Computed values

| crystal | symmetry | case | theory | remark | result |
|---|---|---|---|---|---|
| F_i in an m-HfO<sub>2</sub>(001) stack with Ti<sub>3</sub>AlC(001) electrodes on both sides | - | in HfO<sub>2</sub> (monoclinic), d = 7.6 Å from the outer electrode plane at interface 1, 7.5x10^13 cm^-2 | HSE06 | one site in one model; the defect moves or rebonds away from this site; run without spin | number of electrons donated to the metal gate by the defect, Bader partitioning -0.29; nearest-neighbor distance of the F atom, to Hf 2.13 Å; fluorine Bader charge -0.81 e |
| freestanding HfO<sub>2</sub> membrane with (-111) faces and 6 cation layers, derived from the monoclinic P21/c polymorph | - | Lu-doped in the first subsurface cation layer, 2 Lu on Hf sites and 1 oxygen vacancy per 44 Å², unpassivated | PBEsol on r2SCAN+rVV10 geometries | the same calculation in r2SCAN+rVV10 missed its lab check | segregation energy from the film's middle (negative if favorable) -0.165 eV per Lu |
| Pt | Fm-3m | substitutional In on the Pt site at the (111) intrinsic stacking fault | r2SCAN | not checked against measurements | E<sub>seg</sub> at the site nearest the fault plane, negative for binding -0.123 eV |
| adsorbed SiBr<sub>4</sub> on a bare α-Al<sub>2</sub>O<sub>3</sub> (0001) surface | - | molecularly adsorbed at 0.73 per nm² | r2SCAN+rVV10 | at best metastable, as a reacted form is lower in r2SCAN+rVV10 | minimum Br-Al distance between adsorbate Br and surface Al 2.91 Å; largest Δd(Br-Si) on adsorption 0.015 Å |
| O<sub>2</sub> on the 2×1 Ge(100) surface, each dimer half OH- and half H-terminated, with the OH ends all on one side of the row | - | coverage 0.78 per nm², reacted: 2 of its O on 1 Ge, inserted into a surface bond, and in the surface 1 Ge-Ge bond opened | RPBE-D3//r2SCAN+rVV10 | not checked against measurements; other products may be lower | adsorption energy with surface reaction, referenced to the gas-phase molecule (exothermic negative) -1.23 eV |
| baddeleyite (ZrO<sub>2</sub>) | - | Mg–H complex (Mg<sub>Zr</sub>–H<sub>i</sub>), C1 geometry, q = -1 | r2SCAN | - | hydrogen–oxygen bond distance in the defect center 0.989 Å; H···O distance from the defect H atom to the nearest acceptor it points toward 1.753 Å; net spin magnetic moment 0 μ_B |
| a-SiO<sub>2</sub> slab with 4.1 surface OH per nm² | - | reaction O-H* + Si(nBu)(OH)3 → O-Si(nBu)(OH)2* + H2O (Si(nBu)(OH)3 = butyltrihydroxysilane), 1.45 nm² surface unit cell, gas-phase pressure of 10 Pa | transition-state theory on r2SCAN+rVV10 | this method missed its lab check on sticking probabilities; one patch of a glass that a learned potential made; the slab has a lower form; with estimated vibrations | log10 of the net rate per site in s⁻¹ at 150 °C, ignoring competing reactions -2.1; log10 of the net rate per site in s⁻¹ at 250 °C, ignoring competing reactions -2.4; log10 of the net rate per site in s⁻¹ at 350 °C, ignoring competing reactions -2.6; log10 of the net rate per site in s⁻¹ at 450 °C, ignoring competing reactions -2.8 |
| W/o-Hf<sub>0.5</sub>Zr<sub>0.5</sub>O<sub>2</sub>/W stack in short circuit ((001)-oriented Pca2_1 film, (110)-oriented metal) | - | 8 cation planes thick, ordered alloy, bcc W strained to fit the film, abrupt single-domain model, polarization counted from cubic fluorite, with Ta in place of all the outermost cations and 1/2 O added for each outermost cation at its top interface, at the bottom electrode | LDA on r2SCAN+rVV10 geometries | the same calculation in r2SCAN+rVV10 missed its lab check; includes any change in the interface's bonding | change in electron Schottky barrier height on polarization reversal (P away from minus toward the electrode) -0.37 eV |
| Cu | Fm-3m | interstitial I, most stable site, I takes a site of Cu and pushes that atom out, I next to 13 Cu, host Cu displaced off the lattice sites | r2SCAN | - | energy quantum of the softest of the three localised iodine vibrations with the host held fixed 13 meV; I vibrational energy ħω (middle of three modes, frozen host lattice) 14 meV; highest of the three localised-mode energies of iodine (frozen host) 14 meV |
| cleavage of the MoCl<sub>2</sub>–F bond in gas-phase MoFCl<sub>2</sub> | - | - | B2GP-PLYP-D3(BJ)//ωB97X-D3(BJ) | not checked against measurements | BDE(0 K) 5.22 eV |
| Al3Sc | - | open step along [11-2] on the (111) surface, L12 structure, unreconstructed, one layer high, from the vicinal (132) surface with terraces 5.8 Å wide, second lowest-energy edge termination in PBEsol at midway chemical potentials, whose least coordinated atom is Al with 6 neighbours, with 0.33 fewer Sc atoms per period than the crystal and its terraces would have | PBEsol | - | reduction in step energy per period due to relaxation 38 meV; additional missing neighbours per period along the step compared with the terraces (within 3.46 Å) 8; translational period parallel to the ledge 9.98 Å; step height 2.35 Å |
| single-layer MoS<sub>2</sub> with 2.9 adsorbed O atoms per nm² | - | 1.40 nm² supercell | HSE06//r2SCAN+rVV10 | this coverage is unstable against its neighbours, or a lower structure was missed | valence band maximum of the slab relative to vacuum -7.41 eV; vacuum-aligned CBM energy of the slab -5.40 eV |